DFT results

With PBEsol, we obtain for In3AlAs4 (space group R3m) (-0.8% biaxial strain in the (0001) plane) (remark: doubtful: the gap is so narrow that the bands may be crossed or inverted) a calculated band gap of 0.0 eV.